strontium vanadium oxide SrV8O18 (#13) by r²SCAN+U (remark: the magnetic order is undecided) → maximum local moment m_max 0.69 Bohr magnetons, saturation magnetization 0.00 T, energy by which FM order is favored over the best competing order -5 meV per magnetic atom
Hf-Fe-Ir compound Hf2Fe3Ir (#194) by DFT (r2SCAN) → maximum local moment m_max 2.44 Bohr magnetons, saturation magnetization 0.00 T, abs((N_↑ − N_↓)/(N_↑ + N_↓)) at E_F 0.00 %, energy by which FM order is favored over the best competing order -16 meV per magnetic atom
gadolinium yttrium tantalum oxide Gd3YTa12O36 (#8) by DFT (r2SCAN) (remark: the magnetic order is undecided) → maximum local moment m_max 6.89 Bohr magnetons, saturation magnetization 0.13 T, energy by which FM order is favored over the best competing order 0.0 meV per magnetic atom
Bi8OsSb3S16Br4 (#2) by r²SCANh (remark: the magnetic order is undecided) → maximum local moment m_max 0.39 Bohr magnetons, saturation magnetization 0.00 T
NaSrFeF6 (P212121) by r²SCAN+U (remark: the magnetic order is undecided) → maximum local moment m_max 4.08 Bohr magnetons, saturation magnetization 0.45 T, energy by which FM order is favored over the best competing order 0.0 meV per magnetic atom
magnesium nickel oxide Mg3NiO4 (#139) by r²SCAN+U → maximum local moment m_max 1.66 Bohr magnetons, saturation magnetization 0.00 T, energy by which FM order is favored over the best competing order -93 meV per magnetic atom
zirconium cobalt germanide Zr2CoGe2 (#12) by DFT (r2SCAN) → maximum local moment m_max 1.08 Bohr magnetons, saturation magnetization 0.00 T, abs((N_↑ − N_↓)/(N_↑ + N_↓)) at E_F 0.00 %, energy by which FM order is favored over the best competing order -17 meV per magnetic atom
Mn-Fe-Ga compound Mn2Fe3Ga3 (#47) by DFT (r2SCAN) → maximum local moment m_max 3.15 Bohr magnetons, saturation magnetization 1.52 T, abs((N_↑ − N_↓)/(N_↑ + N_↓)) at E_F 21 %, energy by which FM order is favored over the best competing order 29 meV per magnetic atom
BaFe2Al9 (P6/mmm) by DFT (r2SCAN) → maximum local moment m_max 1.19 Bohr magnetons, saturation magnetization 0.00 T, abs((N_↑ − N_↓)/(N_↑ + N_↓)) at E_F 0.00 %, energy by which FM order is favored over the best competing order -29 meV per magnetic atom
manganese tantalum telluride MnTa2Te6 (#12) by r²SCAN+rVV10 (remark: the magnetic order is undecided) → maximum local moment m_max 3.51 Bohr magnetons, saturation magnetization 0.00 T, abs((N_↑ − N_↓)/(N_↑ + N_↓)) at E_F 0.00 %, energy by which FM order is favored over the best competing order -2 meV per magnetic atom
Gd5Pt2Sb (I4/mcm) by DFT (r2SCAN) → maximum local moment m_max 7.27 Bohr magnetons, saturation magnetization 2.12 T, abs((N_↑ − N_↓)/(N_↑ + N_↓)) at E_F 31 %, energy by which FM order is favored over the best competing order 8 meV per magnetic atom
Sr8Mn15AgSb16 (Cm) by r²SCAN+rVV10 → maximum local moment m_max 4.26 Bohr magnetons, saturation magnetization 0.05 T, abs((N_↑ − N_↓)/(N_↑ + N_↓)) at E_F 6 %, energy by which FM order is favored over the best competing order -198 meV per magnetic atom
ZnReB4C16N16 (P-3m1) by r²SCAN+rVV10 (remark: the magnetic order is undecided) → maximum local moment m_max 0.42 Bohr magnetons, saturation magnetization 0.02 T, energy by which FM order is favored over the best competing order -3 meV per magnetic atom
NaNiAsO4 (#148) by DFT (r2SCAN) → maximum local moment m_max 1.66 Bohr magnetons, saturation magnetization 0.00 T, energy by which FM order is favored over the best competing order -7 meV per magnetic atom
hafnium molybdenum oxide Hf7MoO16 (#225) by r²SCAN0 → maximum local moment m_max 1.29 Bohr magnetons, saturation magnetization 0.00 T, energy by which FM order is favored over the best competing order -2 meV per magnetic atom
Sc3Si2 (P4/mbm) by DFT (r2SCAN) (remark: the magnetic order is undecided) → maximum local moment m_max 0.14 Bohr magnetons, saturation magnetization 0.07 T, abs((N_↑ − N_↓)/(N_↑ + N_↓)) at E_F 9 %, energy by which FM order is favored over the best competing order 2 meV per magnetic atom